HSE06 gives Lu3Cu3SeS5 (P31m, trigonal) a calculated energy gap of 2.49 eV.
HSE06 predicts that Sn6AlGa2N3 (C2/m) has a calculated energy gap of 0.00 eV.
HSE06 predicts that BaLa5Se8 (I-4, tetragonal) has a calculated energy gap of 0.00 eV.
HSE06+D3 predicts that COSe (R3m, rhombohedral) (constrained to the COS lattice) has a calculated energy gap of 5.08 eV.
HSE03 gives LuScNb2Si2 (Pmma) a calculated energy gap of 0.00 eV.
r2SCAN predicts that Au7Al (P-1, triclinic) has a calculated energy gap of 0.00 eV.
HSE06 gives BeHgZn3Te5 (Imm2, orthorhombic) a calculated energy gap of 1.90 eV.
HSE06 gives Pb3Te4 (R-3m, rhombohedral) a calculated energy gap of 0.00 eV.
r²SCANh predicts that Hf4TiSSe9 (P3m1, trigonal) has a calculated energy gap of 0.81 eV.
LDA gives C8H4P2 (P21/c, monoclinic) a calculated energy gap of 2.01 eV.
r2SCAN gives Rb3CrTe4 (I-43m, cubic) a calculated energy gap of 0.00 eV.
r2SCAN predicts that Tl2Ag2SeS (P4mm, tetragonal) has a calculated energy gap of 0.70 eV.